Computed values

1. monoclinic ordered Zn0.3Cd0.5Hg0.2Se0.2Te0.8 (Pm, monoclinic): LDA (remark: doubtful: it includes the strain energy of another functional's geometry) mixing enthalpy with respect to R3m Cd4HgSeTe4 and R3m Zn4HgSeTe4 10.52 meV/atom